Computed values

crystal & space group & case & theory & density of states within about 0.4 eV of the Fermi level [states/eV per atom] & spin polarisation near the Fermi level [%] & net spin moment of the cell [μB] & largest spin moment on one atom [μB] \\
\hline
Pd$_{3}$Ni & C2/m & Fe replacing Ni, 1 in 8 & DFT (r2SCAN) & 0.983 & -48.21 & 19.11 & 3.577 \\